* In on Hf's site near the interface of amorphous HfO2 on amorphous InGaZn4O7, 1.1 Å into the amorphous HfO2 from interface 2, at a site bonded to 6 O: r2SCAN (remark: one site in one model; shallow levels aren't counted) thermodynamically stable charge state with E_F at the valence band maximum of amorphous InGaZn₄O₇ 1 e, stable defect charge for the Fermi level at the bottom of the conduction band of amorphous InGaZn₄O₇ -1 e
* Sn on Zn's site near the interface of amorphous Al2O3 on amorphous InGaZn4O7, 1.4 Å into the amorphous InGaZn4O7 from interface 2, at a site bonded to 4 O: HISS (remark: one site in one model; shallow levels aren't counted; includes a wider rearrangement of the stack) thermodynamically stable charge state with E_F at the valence band maximum of amorphous InGaZn₄O₇ 2 e, stable defect charge for the Fermi level at the bottom of the conduction band of amorphous InGaZn₄O₇ 0.00 e